First-principles data

Q: What does r²SCAN+rVV10 give for the reaction InMe3 → InMe2* + Me* (dissociative adsorption) on bare α-Al2O3(0001) (1.37 nm² cell) (remark: not checked against measurements; other bonds change too)?
A: The reaction energy relative to the separated reactants is -2.72 eV.

Task: estimate the rev-vdW-DF2//r²SCAN+rVV10 result for the reaction HfCp(NMe2)3 → Hf(C5H5)(NMe2)2* + NMe2* (HfCp(NMe2)3 = (cyclopentadienyl)tris(dimethylamido)hafnium) at a full inhibitor layer of 2,2,6,6-tetramethyl-3,5-heptanedione (enol) (bound by Hthd → C11H19O2* + ½ H2; 1.3 per nm²) on bare W(110) surface (1.48 nm² cell) (remark: not checked against measurements; from a constrained structure, not a true saddle; the inhibitors move aside, over an unknown barrier).
Answer: transition-state energy relative to the separated reactants 2.78 eV, activation barrier relative to the adsorbed state 3.38 eV and inhibitor-induced shift in transition-state energy (inhibited minus uninhibited surface, each at its best site) 5.16 eV

Task: estimate the r²SCAN+rVV10 result for the reaction Ga-O + H2 → Ga-H + H-O of one molecule with one Ga-O bond in amorphous-phase InGaZnO₄ (lowest found in a search over such bonds) (remark: barely checked against measurements; a learned potential made the glass; probably about 0.2 eV too low, to judge by coupled cluster on molecules; the search is unsure in glasses with a metal; reducing the cations instead may be far more favourable; the attacked bond doesn't fully break).
Answer: reaction barrier measured from the free molecule and the empty glass 0.99 eV

Q: What does r²SCAN give for a boron–sodium defect pair (B_{Si}–Naᵢ) in alpha-quartz SiO₂ (space group P3₂21, trigonal) (charge +1, C1 symmetry, atom: the defect's B, with 3 O as neighbours)?
A: The Einstein frequency along the stiffest axis (all other atoms fixed) is 1179 cm⁻¹, the middle principal Einstein frequency of the atom with the rest of the lattice held fixed is 1051 cm⁻¹ and the ν̃_E (softest axis, all other atoms fixed) is 568 cm⁻¹.

Task: estimate the r²SCAN-D4/SMD//B3LYP-D4 result for the aqueous cleavage of the Si-O bond of Si(OH)2-O in the ring Si(OH)2O(Si(OH)2O)2 (a cluster model of strained SiO2) by acid hydrolysis with H3O⁺ (3 further explicit waters, etchant at 1 mol/L, associative path) (remark: this method missed its lab check; probably too high, as the hydronium must stay beside the bond).
Answer: ΔG(separated reactants → product complex) at 25 °C 29.6 kJ mol⁻¹

Task: estimate the LAK on r²SCAN geometries result for a Ga atom (bonded to 5 O; 3.71 Å from the defect) at an O vacancy (charge 0; the missing O was bonded to 2 In, 1 Ga and 1 Zn; nearest metals In at 1.8 Å, In at 1.9 Å, Ga at 2.2 Å, Zn at 2.5 Å and Ga at 3.6 Å) in amorphous InGaZnO_x (In/Ga/Zn molar ratio 1/3/2) (remark: such values missed their lab check; a learned potential made the glass).
Answer: ⁷¹Ga NMR quadrupolar coupling parameter C_Q 16.4 MHz

Q: What does RPBE-D3//r²SCAN+rVV10 give for atomic O on beta-Si₃N₄(0001) with 6.0 OH/nm² and 6.0 NH/nm² (coverage 0.67 per nm²) (remark: not checked against measurements; the surface is metastable, as it has a lower form; a bond of the surface opens)?
A: The adsorption energy (negative if bound) is -2.24 eV and the adsorption energy referenced to half a gas-phase O₂ molecule is 0.66 eV.

Task: estimate the RPBE//rev-vdW-DF2 result for the reaction Ru(EtCp)2* → Ru(EtCp)* + (EtCp)* on Ru(0001) precovered with 3.8 NH per nm² (1.59 nm² cell) (remark: a lower path, on which other bonds change too, may exist; the path may rise further; only an estimate, as no saddle converged; the reactant is unbound in this method, so this means little).
Answer: energy barrier for the surface reaction from the adsorbed initial state 2.15 eV

Task: estimate the DD-r²SCAN result for a magnesium substitutional on hafnium (Mg_{Hf}) in m-HfO₂ (net spin 1 μB at charge +1 and 0 μB at charge 0) (remark: the same atoms are lower as another defect; such values missed their lab check).
Answer: photon energy of vertical emission on electron capture at charge +1, if radiative 3.88 eV

Q: What does r²SCAN+rVV10 give for tetragonal (P42/nmc) Hf0.5Zr0.5O2 with Ti on 6.25% of the cation sites (clamped to the polar phase's (001) plane at 0% biaxial strain, in its own lowest orientation, one quasi-random Hf15Zr15Ti2O64 cell) (remark: the tetragonal cell is distorted, and is tetragonal only on average)?
A: The unit-cell volume per cation site is 33.30 Å3 and the average biaxial film stress σf (compressive negative) is -0.9 GPa.

Q: What does ωB97M-V/C-PCM//B3LYP-D4 give for the aqueous cleavage of the Si-Si bond of SiH-Si across the dimer of a nine-atom cage cut from Si(100) and capped with H (a cluster model of silicon) by water (3 further explicit waters, in pure water, direct path with no adduct) (remark: this method missed its lab check; the change with temperature is unreliable)?
A: The log10 of the per-bond transition state theory rate in s⁻¹ at 80 °C in pure H2O is -4.1 and the log10 of the per-bond transition state theory rate in s⁻¹ at 160 °C in pure H2O is -2.4.

Q: What does transition-state theory on r²SCAN+rVV10 give for the reaction H2 → H* + H* (on the surface's metal atoms) on bare tetragonal W2N(001), of the β-Mo2N type (1.46 nm² cell, gas at 10 Pa) (remark: this method missed its lab check on barriers; assumes that the H is carried off; the adsorbed molecule has a nearly broken bond; the slab has a lower form)?
A: The log10 of the net rate per site in s⁻¹ at 150 °C, ignoring competing reactions is 5.3, the log10 of the net rate per site in s⁻¹ at 250 °C, ignoring competing reactions is 5.2, the log10 of the net rate per site in s⁻¹ at 350 °C, ignoring competing reactions is 5.2 and the log10 of the net rate per site in s⁻¹ at 450 °C, ignoring competing reactions is 5.1.